Calculated properties

Formula & Symmetry & System & Method & Mean atomic volume [A^3/atom] \\
\hline
stannite-type Cu$_{2}$CdSnS$_{4}$ & - & uniaxial [110] strain of +0.5% & r²SCAN & 21.2 \\
Nb$_{3}$SnC & Cmcm & +2% (100) biaxial strain & r²SCAN & 16.5 \\
orthorhombic HfMoW2Si4 & #47 & - & GGA-PBEsol & 14.8 \\
Lu3NbO7 & Pnma & - & MACE-MPA-0+D3(BJ) (machine-learned potential) & 12.7 \\